First-principles data

We ran scalar-relativistic ωB97M-V on an isolated pair of neutral As and Ag atoms (lowest electronic state found, head-on collision, by centre-of-mass energy) (remark: not checked against measurements) and found that its r_min(E = 1 eV) is 1.900 Å, its r_min(E = 3 eV) is 1.792 Å, its r_min(E = 10 eV) is 1.597 Å, its r_min(E = 30 eV) is 1.374 Å, its r_min(E = 100 eV) is 1.117 Å and its r_min(E = 300 eV) is 0.887 Å. We ran scalar-relativistic r2SCAN on an isolated system of one neutral sodium atom and one neutral tantalum atom (lowest-lying state found, central collision (b = 0), energy in the centre-of-mass frame) (remark: not checked against measurements; lacks spin-orbit coupling, which matters here) and found that its r_min(E = 1 eV) is 2.132 Å, its r_min(E = 3 eV) is 1.885 Å, its r_min(E = 10 eV) is 1.548 Å, its r_min(E = 30 eV) is 1.275 Å and its r_min(E = 100 eV) is 0.981 Å. We ran scalar-relativistic Hartree-Fock on an isolated system of one neutral iridium atom and one neutral platinum atom (lowest-lying state found, central collision (b = 0), energy in the centre-of-mass frame) (remark: not checked against measurements; lacks spin-orbit coupling, which matters here) and found that its r_min(E = 1 eV) is 2.104 Å, its r_min(E = 3 eV) is 1.956 Å, its r_min(E = 10 eV) is 1.742 Å, its r_min(E = 30 eV) is 1.508 Å, its r_min(E = 100 eV) is 1.244 Å and its r_min(E = 300 eV) is 1.013 Å. We ran scalar-relativistic r2SCAN on an isolated system of one neutral helium atom and one neutral barium atom (lowest-lying state found, central collision (b = 0), energy in the centre-of-mass frame) (remark: not checked against measurements) and found that its r_min(E = 1000 eV) is 0.2951 Å and its r_min(E = 3000 eV) is 0.1714 Å. When an isolated system of one neutral sodium atom and one neutral sulfur atom (lowest-lying state found, central collision (b = 0), energy in the centre-of-mass frame) is calculated with scalar-relativistic CCSD(T) (remark: not checked against measurements), the r_min(E = 1 eV) is 1.750 Å, the r_min(E = 3 eV) is 1.629 Å, the r_min(E = 10 eV) is 1.389 Å, the r_min(E = 30 eV) is 1.086 Å, the r_min(E = 100 eV) is 0.798 Å and the r_min(E = 300 eV) is 0.590 Å. We ran scalar-relativistic PBE0 on an isolated pair of neutral He and Au atoms (lowest electronic state found, head-on collision, by centre-of-mass energy) (remark: not checked against measurements) and found that its r_min(E = 1000 eV) is 0.3054 Å and its r_min(E = 3000 eV) is 0.1864 Å. We ran scalar-relativistic CCSD(T) on an isolated pair of neutral Fe and Ba atoms (lowest electronic state found, head-on collision, by centre-of-mass energy) (remark: not checked against measurements) and found that its r_min(E = 10 eV) is 1.573 Å, its r_min(E = 30 eV) is 1.339 Å, its r_min(E = 100 eV) is 1.082 Å, its r_min(E = 300 eV) is 0.860 Å, its r_min(E = 1000 eV) is 0.625 Å and its r_min(E = 3000 eV) is 0.4492 Å. When an isolated system of one neutral iodine atom and one neutral xenon atom (lowest-lying state found, central collision (b = 0), energy in the centre-of-mass frame) is calculated with scalar-relativistic PBE0 (remark: not checked against measurements), the r_min(E = 1 eV) is 2.666 Å, the r_min(E = 3 eV) is 2.388 Å, the r_min(E = 10 eV) is 2.045 Å, the r_min(E = 30 eV) is 1.708 Å, the r_min(E = 100 eV) is 1.343 Å and the r_min(E = 300 eV) is 1.036 Å. When an isolated system of one neutral fluorine atom and one neutral calcium atom (lowest-lying state found, central collision (b = 0), energy in the centre-of-mass frame) is calculated with scalar-relativistic Hartree-Fock (remark: not checked against measurements), the r_min(E = 1 eV) is 1.456 Å, the r_min(E = 3 eV) is 1.394 Å, the r_min(E = 10 eV) is 1.246 Å, the r_min(E = 30 eV) is 1.023 Å, the r_min(E = 100 eV) is 0.770 Å and the r_min(E = 300 eV) is 0.576 Å. We ran scalar-relativistic CCSD(T) on an isolated system of one neutral phosphorus atom and one neutral titanium atom (lowest-lying state found, central collision (b = 0), energy in the centre-of-mass frame) (remark: not checked against measurements) and found that its r_min(E = 10 eV) is 1.417 Å, its r_min(E = 30 eV) is 1.185 Å, its r_min(E = 100 eV) is 0.928 Å, its r_min(E = 300 eV) is 0.689 Å, its r_min(E = 1000 eV) is 0.4471 Å and its r_min(E = 3000 eV) is 0.292 Å. When an isolated system of one neutral magnesium atom and one neutral niobium atom (lowest-lying state found, central collision (b = 0), energy in the centre-of-mass frame) is calculated with scalar-relativistic CCSD(T) (remark: not checked against measurements), the r_min(E = 3000 eV) is 0.3276 Å. When an isolated pair of neutral Li and Ne atoms (lowest electronic state found, head-on collision, by centre-of-mass energy) is calculated with scalar-relativistic PBE0 (remark: not checked against measurements), the r_min(E = 1 eV) is 1.456 Å, the r_min(E = 3 eV) is 1.226 Å, the r_min(E = 10 eV) is 0.989 Å, the r_min(E = 30 eV) is 0.775 Å, the r_min(E = 100 eV) is 0.524 Å and the r_min(E = 300 eV) is 0.3117 Å. We ran scalar-relativistic Hartree-Fock on an isolated system of one neutral neon atom and one neutral sodium atom (lowest-lying state found, central collision (b = 0), energy in the centre-of-mass frame) (remark: not checked against measurements) and found that its r_min(E = 1000 eV) is 0.3183 Å and its r_min(E = 3000 eV) is 0.186 Å. When an isolated pair of neutral Sc and Pd atoms (lowest electronic state found, head-on collision, by centre-of-mass energy) is calculated with scalar-relativistic MP2 (remark: not checked against measurements), the r_min(E = 1 eV) is 1.636 Å, the r_min(E = 3 eV) is 1.570 Å, the r_min(E = 30 eV) is 1.260 Å, the r_min(E = 100 eV) is 1.022 Å, the r_min(E = 300 eV) is 0.806 Å and the r_min(E = 1000 eV) is 0.592 Å. When an isolated pair of neutral In and Xe atoms (lowest electronic state found, head-on collision, by centre-of-mass energy) is calculated with scalar-relativistic MP2 (remark: not checked against measurements; less sure, as one determinant describes the pair poorly), the r_min(E = 1000 eV) is 0.740 Å and the r_min(E = 3000 eV) is 0.532 Å. When an isolated pair of neutral Tc and La atoms (lowest electronic state found, head-on collision, by centre-of-mass energy) is calculated with scalar-relativistic LDA (remark: not checked against measurements), the r_min(E = 1 eV) is 1.660 Å, the r_min(E = 3 eV) is 1.626 Å, the r_min(E = 10 eV) is 1.536 Å, the r_min(E = 30 eV) is 1.393 Å, the r_min(E = 100 eV) is 1.180 Å and the r_min(E = 300 eV) is 0.960 Å.